Simulation summary

| Compound | Symmetry | Case | Functional | Remark | Result |
|---|---|---|---|---|---|
| a free-standing (100) film of 6 cation layers cut from non-polar orthorhombic (Pbcn) Hf0.5Zr0.5O2 | - | indexed on a 4.9 × 5.7 × 5.2 Å cell, Hf and Zr in alternate planes, with 1 H2O taken up on each face per 30 Å² cell | r2SCAN+rVV10 | not checked against measurements | mean cation Bader charge in cation layer 1 (counted from the surface, mean of both faces) 2.64 e; mean cation Bader charge in cation layer 2 (counted from the surface, mean of both faces) 2.68 e; mean cation Bader charge in cation layer 3 (counted from the surface, mean of both faces) 2.68 e |
| amorphous InGaZnO4 of low density (5.53 g/cm³) | - | O atom (bonded to 2 Ga and 1 Zn at 1.87 to 1.93 Å), defect-free, quenched sample 2 | DFT-r2SCAN | such values missed their lab check; a learned potential made the glass | quadrupole coupling C_Q of ¹⁷O 4.60 MHz; field-gradient asymmetry η 0.35 |
| zinc-blende SiGe | - | Cu$_{\mathrm{Si}}$, an ordered alloy, charge 0, spin 1/2, about Cs symmetry, nucleus: Si with 4 Ge at 2.40 to 2.41 Å, 5.99 Å from the atom with the most spin | DFT-HSE06 | not the lowest state that a search found; not HSE06's ground state; probably depends on the cell's size; a mean over unlike nuclei or directions; sensitive to the k-mesh | net spin on the atom (in its Voronoi cell) 0.044 electrons; net s spin on the atom (in its PAW sphere) 0.003 electrons; net p spin on the atom (in its PAW sphere) 0.016 electrons; net d spin on the atom (in its PAW sphere) 0.002 electrons |
| hydrogen-passivated Si(100)-2×1 surface with a single H on every dimer atom | - | C atom (in CH3; bonded to 3 H, and to Si of the surface) of reacted ZnMe2 (split into CH3Zn (on Si) and CH3 (on Si)), coverage 0.85 per nm² | PBEsol ΔSCF on r2SCAN+rVV10 geometries | its lab check passed, but had no case like this; other products may be lower | core-level C 1s binding energy (from the vacuum level of the adsorbate-free surface, calibrated to one measured line) 288.98 eV |
| clean RuAl(110) | - | intact adsorbed WOCl4, coverage 1.00 per nm² | r2SCAN on r2SCAN+rVV10 geometries | at best metastable, as a reacted form is lower | work function with the adsorbate 5.39 eV |
| vacancy of Hf beside a vacancy of S in free-standing monolayer 1T-HfS2 | - | - | r2SCAN+rVV10 | one charge is never the lowest in HSE06 (negative U); such values missed their lab check | transition level above valence band (0/-1) 1.44 eV; transition level below conduction band (0/-1) 0.19 eV; transition level relative to the vacuum level (0/-1) -5.27 eV; transition level above valence band (-1/-2) 1.03 eV; transition level below conduction band (-1/-2) 0.60 eV; transition level relative to the vacuum level (-1/-2) -5.68 eV |
| gas-phase complex formed between Si(OCH$_{3}$)$_{3}$(CH$_{2}$CH$_{2}$CH$_{3}$) and cyclic OSiH$_{2}$OSiH$_{2}$OSiH$_{2}$OSiH$_{2}$ before they react to yield Si(OCH$_{3}$)$_{2}$(CH$_{2}$CH$_{2}$CH$_{3}$)(OSiH$_{2}$OSiH$_{2}$OSiH$_{2}$OSiH$_{2}$OCH$_{3}$) | - | singlet; second reactant: a molecular model of a siloxane ring of four Si; surface modeled: silica | ωB97X-D3(BJ) | - | entropy at 298 K and 1 bar relative to the separated reactants -209.3 J/(mol K); total Hirshfeld charge on the first reactant's atoms 0.14 e |
| hydroxylated α-cristobalite SiO$_{2}$(101) surface with a single-silanol density of 4.9 OH/nm² | - | etch step (*O)2(*S)SiF + HF(g) + HF(g) → (*O)(*S)SiF2 + *OH + HF(g) (HF breaking the Si-O back bond, with a second HF as the proton's relay; S in place of one of the site's O neighbours), 1.63 nm² cell | transition-state theory on rev-vdW-DF2//r2SCAN+rVV10 | r2SCAN+rVV10 missed its lab check on barriers; a higher saddle may lie on the way | log10 of the rate constant of crossing the barrier in s⁻¹ (from the adsorbed state, 25 °C) -14.7; log10 of the rate constant of crossing the barrier in s⁻¹ (from the adsorbed state, 250 °C) -3.4; log10 of the rate constant of crossing the barrier in s⁻¹ (from the adsorbed state, 600 °C) 2.6 |
| gas-phase ion-pair formation e⁻ + SiMe2(NCO) → SiMe(NCO)⁺ + CH3⁻ + e⁻ | - | - | r2SCAN-D4//ωB97X-D3(BJ) | not checked against measurements | thermochemical threshold energy at 0 K 10.68 eV |
| hydroxylated (0001) surface of α-Al$_{2}$O$_{3}$ with a bridging OH density of 15.3 nm⁻² | - | Br atom (bonded to Ti; accepting an H bond from O; one of 4 alike) of intact adsorbed TiBr4, coverage 0.73 per nm² | r2SCAN on r2SCAN+rVV10 geometries | - | Bader charge of Br (ground state) -0.53 e; Bader charge of Br (with the core hole, counting its charge) 0.08 e; adsorbate's gain of Bader electrons with the core hole (which overstates the charge transfer) 0.20; range of the initial-state Br 3d5/2 shifts over the like atoms (highest less lowest) 0.15 eV |
| gaseous ZnMe(dmp)⁺ | - | doublet, cation of: (3-dimethylaminopropyl)(methyl)zinc | ωB97X-D3(BJ) | - | shortest Zn-C distance (center to ligand) 1.930 Å; longest Zn-C distance (center to ligand) 2.390 Å; Zn-N distance 2.013 Å; C-Zn-C angle 114 degrees; smallest C-Zn-N angle 85 degrees; largest C-Zn-N angle 161 degrees |
| diamond-cubic Ge | No. 227 | V$_{\mathrm{Ge}}$-O$_{\mathrm{i}}$ complex, in its lowest form at each charge | DFT-HSE06 | - | change in formation energy at a hydrostatic volume change of -1.5% (charge 0) -106 meV; change in formation energy at a hydrostatic volume change of +1.5% (charge 0) 89 meV; change in formation energy at -2% biaxial strain in the (001) plane in the most favourable orientation (charge 0) -611 meV; change in formation energy at +2% biaxial strain in the (001) plane in the most favourable orientation (charge 0) -39 meV; change in formation energy at -1% strain under uniaxial stress along [110] in the most favourable orientation (charge 0) -148 meV; change in formation energy at +1% strain under uniaxial stress along [110] in the most favourable orientation (charge 0) -8 meV |